## AlGa2InAs4/Ga3InAs4 (cation first, ε = +0.8% in Ga3InAs4)
PBEsol results
barrier layer strain (absolute value): 0.734 %

## Er2Se2S in Immm, H_i
the study of a defect (r2SCAN+rVV10, against HSE06's band edges) results
defect formation energy at mid-gap under the most favorable growth conditions: 0.95 eV

## elpasolite Cs2NaScBr6 in Fm-3m
r2SCAN+rVV10 results
net magnetic moment μ: 0.00 μB/atom

## Na7O2Cl3 in I4/mmm
r2SCAN results
mass density: 2.20 g/cm³
decomposition energy (negative if stable): 19 meV atom⁻¹
cohesive energy per atom: 3.14 eV atom⁻¹